* (11-20) trigonal cadmium zinc selenide CdZnSe2 surface (space group P3m1), 6.2 Å thin film: DFT-PBEsol E_vac − E_CBM 3.92 eV
* monoclinic gallium aluminum indium antimonide GaAl3InSb5 (space group Cm): PET-OMAD-S (machine-learned potential) bulk elastic modulus 49 GPa